{"formula": "PdIn5", "sg": "Pmma", "xc": "DFT (r2SCAN)", "product of resistivity and electron mean free path along the least favourable axis [×10⁻¹⁶ Ω m²]": 20.7}
{"formula": "Ba2Mg4Sn3Sb", "sg": "P-4m2", "xc": "DFT (r2SCAN)", "theoretical VBM–CBM gap [eV]": 0.00}
{"formula": "La2(CN2)NCl", "sg": "Cmmm", "xc": "r2SCAN shifted to the HSE06 gap", "n∞": 2.16, "ion-clamped dielectric constant": 4.66, "n at 589 nm": 2.24, "Δn (long-wavelength limit)": 0.112, "Δn(589 nm)": 0.117, "reciprocal dispersive power": 19}
{"formula": "CaAl3(BO3)4", "sg": "R32", "xc": "DFT (r2SCAN)", "principal component of the electric field gradient at the calcium site [×10²¹ V/m²]": -1.29, "η of the EFG at Ca": 0.00, "absolute value of the nuclear quadrupole coupling constant of calcium [MHz]": 1.27, "highest ν_NQR(Ca) [MHz]": 0.272, "principal component of the electric field gradient at the aluminum site [×10²¹ V/m²]": 1.13, "η of the EFG at Al": 0.18}
{"formula": "EuH2", "sg": "P63/mmc", "xc": "DFT (r2SCAN)", "K/μ": 1.58, "vl [km s⁻¹]": 3.68, "transverse speed of sound [km s⁻¹]": 2.16, "vm [km s⁻¹]": 2.39, "θD [K]": 306, "κL,min [W m⁻¹ K⁻¹]": 0.82}
{"formula": "Cu3Ba2P4", "sg": "Ibam", "xc": "DFT (r2SCAN)", "reflectance at 450 nm [%]": 39, "reflectance at 550 nm [%]": 39, "reflectance at 633 nm [%]": 37, "reflectance at 650 nm [%]": 37}
{"formula": "EuAl", "sg": "Pmmn", "xc": "DFT (r2SCAN)", "C11 [GPa]": 80.0, "C12 [GPa]": 16.6, "C13 [GPa]": 22.2, "C22 [GPa]": 70.0, "C23 [GPa]": 19.1, "C33 [GPa]": 84.5}
{"formula": "RhNiBiO6", "sg": "P42nm", "xc": "r2SCAN+U", "magnetic moment per atom [μB per atom]": 0.00}
{"formula": "Sc6SiAs2Se3", "sg": "C2/m", "xc": "DFT (r2SCAN)", "theoretical VBM–CBM gap [eV]": 0.00}
{"formula": "MgO", "sg": "P63mc", "xc": "hybrid DFT (HSE06)", "theoretical Eg (direct) [eV]": 5.24, "theoretical Eg (with SOC) [eV]": 5.24, "measured": "MgO (Fm-3m): band gap 7.6 eV; MgO (rock-salt, Fm-3m): band gap 7.8 eV (approximate)"}
{"formula": "C6H14N4O4S", "sg": "C2/c", "xc": "r2SCAN+rVV10 shifted to the HSE06 gap", "threshold energy for direct absorption of 1 per micrometer [eV]": 6.51, "theoretical absorption edge offset above Eg [eV]": 0.08, "threshold energy for direct absorption of 10 per micrometer [eV]": 6.82, "direct-transition absorption coefficient α(589 nm) [per μm]": 0.00, "maximum theoretical PV efficiency for a 0.5-micrometer-thick absorber (direct absorption only) [%]": 0.0}
{"formula": "Al2BaSi2O8", "sg": "P-3", "xc": "hybrid DFT (HSE06)", "theoretical VBM–CBM gap [eV]": 6.71}
{"formula": "ZnMgBa3", "sg": "Cmcm", "xc": "DFT (r2SCAN)", "number of electrons in occupied 5p states per Ba atom": 6.0, "DOS-weighted average of E − EF over occupied Ba 5p states [eV]": -14.37, "number of electrons in occupied 3d states per Zn atom": 10, "DOS-weighted average of E − EF over occupied Zn 3d states [eV]": -7.04}
{"formula": "C10H22PPt", "sg": "P-1", "xc": "r2SCAN+rVV10", "energy separation between the two highest valence bands [eV]": 0.00}
{"formula": "Ga2Ta2Y", "sg": "I4/mmm", "xc": "DFT (r2SCAN)", "principal component of the electric field gradient at the gallium site [×10²¹ V/m²]": -1.98, "η of the EFG at Ga": 0.00, "absolute value of the nuclear quadrupole coupling constant of gallium [MHz]": 8.18, "highest ν_NQR(Ga) [MHz]": 4.09}
{"formula": "CsCuVCl6", "sg": "C2", "xc": "r2SCAN+U+rVV10 shifted to the HSE06 gap", "n∞": 1.77, "ion-clamped dielectric constant": 3.13, "n at 589 nm": 1.84, "Δn (long-wavelength limit)": 0.132, "Δn(589 nm)": 0.175, "threshold energy for direct absorption of 1 per micrometer [eV]": 2.62}
{"formula": "AuSbOS", "sg": "P21", "xc": "DFT (r2SCAN)", "electron effective mass m* [m₀]": 0.82}
{"formula": "KCeTe4", "sg": "P4/nbm", "xc": "r2SCAN+rVV10 shifted to the HSE06 gap", "theoretical absorption edge offset above Eg [eV]": 0.84, "threshold energy for direct absorption of 10 per micrometer [eV]": 1.85, "direct-transition absorption coefficient α(589 nm) [per μm]": 1.7, "maximum theoretical PV efficiency for a 0.5-micrometer-thick absorber (direct absorption only) [%]": 11.3}
{"formula": "CdO2H2", "sg": "Cm", "xc": "r2SCAN + spin-orbit coupling", "valence-band spin-splitting energy [meV]": 11, "spin-splitting coefficient αVB [eV Å]": 0.11, "spin splitting ΔCB [meV]": 0.00}
{"formula": "Pt4Tm3", "sg": "R-3", "xc": "DFT (r2SCAN)", "remark": "metallic, and in good metals electrons carry most of the heat", "K/μ": 3.86, "vl [km s⁻¹]": 3.38, "transverse speed of sound [km s⁻¹]": 1.48, "vm [km s⁻¹]": 1.67, "θD [K]": 185, "κL,min [W m⁻¹ K⁻¹]": 0.49}
{"formula": "Ga4B6O15", "sg": "R3", "xc": "r2SCAN + spin-orbit coupling", "valence-band spin-splitting energy [meV]": 2, "spin splitting ΔCB [meV]": 0.00}
{"formula": "ZnPt2MgSr", "sg": "I-4m2", "xc": "DFT (r2SCAN)", "principal component of the electric field gradient at the strontium site [×10²¹ V/m²]": 5.83, "η of the EFG at Sr": 0.00, "absolute value of the nuclear quadrupole coupling constant of strontium [MHz]": 43.0, "highest ν_NQR(Sr) [MHz]": 7.16, "principal component of the electric field gradient at the magnesium site [×10²¹ V/m²]": 0.32, "η of the EFG at Mg": 0.00}
{"formula": "ZnRh4Ca2Ge3", "sg": "P-4m2", "xc": "DFT (r2SCAN)", "volume-normalised absorption cross-section of a small spherical particle in water over 400–700 nm [μm²/μm³]": 22, "volume-normalised absorption cross-section of a small spherical particle in water over 700–1350 nm [μm²/μm³]": 5.2}
{"formula": "SnRu6Zr5", "sg": "Immm", "xc": "DFT (r2SCAN)", "interband ε2 at 3 eV": 23, "interband ε2 at 5 eV": 16}
{"formula": "EuRh3Ge7", "sg": "R-3c", "xc": "DFT (r2SCAN)", "largest sphere-integrated spin magnetisation [Bohr magnetons]": 6.68, "average spin splitting in the highest 1 eV of occupied states [eV]": 0.013, "average spin splitting within 1 eV above the conduction band minimum [eV]": 0.012, "maximal spin polarization P of the charge current [%]": 0.0, "energy difference E_non-AM − EAM between the most stable non-altermagnetic and altermagnetic orders [meV per magnetic atom]": -0.9}
{"formula": "Hg3Nb2SO4F10", "sg": "Fdd2", "xc": "r2SCAN+rVV10", "number of electrons in occupied 2p states per O atom": 4.9, "DOS-weighted average of E − E_VBM over occupied O 2p states [eV]": -4.19, "number of electrons in occupied 2p states per F atom": 5.5, "DOS-weighted average of E − E_VBM over occupied F 2p states [eV]": -4.36}
{"formula": "Cs2CoU3O12", "sg": "R-3m", "xc": "r2SCAN+U", "DOS effective mass md* of the conduction band [m₀]": 13, "effective density of states in the conduction band at room temperature [cm^-3]": 1.2e+21, "separation between the lowest conduction band and the next one of the same spin [eV]": 0.00, "effective hole mass [m₀]": 2.6, "hole density-of-states effective mass [m₀]": 5.5, "effective density of states in the valence band at room temperature [cm^-3]": 3.2e+20}
{"formula": "CrCa3N4", "sg": "Pmn21", "xc": "DFT (r2SCAN)", "principal component of the electric field gradient at the chromium site [×10²¹ V/m²]": 3.59, "η of the EFG at Cr": 0.50, "absolute value of the nuclear quadrupole coupling constant of chromium [MHz]": 13.0, "highest ν_NQR(Cr) [MHz]": 6.78}
{"formula": "Pd3Co", "sg": "Pm-3m", "xc": "DFT (r2SCAN)", "ε′(633 nm)": -13, "ε2 at 633 nm": 23}
{"formula": "Tl4Ce3S8", "sg": "R-3m", "xc": "r2SCAN+rVV10 shifted to the HSE06 gap", "ordinary index no at 589 nm (E ⊥ c)": 3.06, "refractive index at 589 nm for light polarized along c": 3.03}
{"formula": "Sr3Te4O11", "sg": "P-1", "xc": "DFT (r2SCAN)", "C45 [GPa]": -0.3, "C46 [GPa]": -3.6, "C56 [GPa]": -2.7}
{"formula": "ThMnNa2Se4", "sg": "P2/m", "xc": "r2SCAN+rVV10", "mean atomic volume [Å³/atom]": 24.9}